According to r2SCAN + spin-orbit coupling, electrons as charge carriers in Cs4KLiGa2F12 (#166) has a 300 K Seebeck coefficient when doped to 1e+18 carriers per cubic centimeter of -402 μV/K, a 300 K Seebeck coefficient when doped to 1e+19 carriers per cubic centimeter of -212 μV/K and a 300 K Seebeck coefficient when doped to 1e+20 carriers per cubic centimeter of -67 μV/K. According to DFT (r2SCAN), Ag2Sc2TiS6 (#162) has a specific heat cv at 298 K of 0.460 J/g·K. According to DFT (r2SCAN), CaZn(CO3)2 (R-3) (remark: without LO-TO splitting) has a top zone-centre optical mode of 1425 1/cm. At the DFT (r2SCAN) level, Ce4NS3Cl3 (Cmc21) shows a first-neighbor distance r(Ce–N) of 2.27 Å, a first-neighbor distance r(Ce–S) of 2.84 Å and a first-neighbor distance r(Ce–Cl) of 2.94 Å.